Computed values

ZrTa2Ru (#99) / PET-OMAD-S (machine-learned potential) / volume 17.4 Å³ per atom
BiPTe2I2 (#6) / rVV10 / volume 35.8 Å³ per atom